Computed values

formula & space group & system & method & result \\
\hline
orthorhombic MgBa & No. 51 & - & HSE06 & density of states within about 0.4 eV of the Fermi level 0.860 states/eV per atom \\
orthorhombic Mo₃TaTi₂ & No. 65 & +2% uniaxial strain along [100], other dimensions held & PBEsol & computed band gap 0.0 eV \\